First-principles data

* amorphous InGaZnO<sub>4</sub> generated with a cooling rate of 270 K/ps, O atom (neighbours Ga at 1.84 Å (which has 4 O), In at 2.05 Å (4 O), In at 2.20 Å (6 O)), defect-free, quenched sample 2, 1 eV broadening, energy scale calibrated to ZnO's measured peak: r2SCAN with a full core hole (remark: not checked against measurements; a learned potential made the glass) cross section at the 1st of 3 maxima in the O K-edge NEXAFS spectrum 1.03 Mb, σ<sub>abs</sub> at O K-edge peak 2 of 3 0.76 Mb, O K-edge XANES intensity at the top of peak 3 of 3 (as a cross section) 0.39 Mb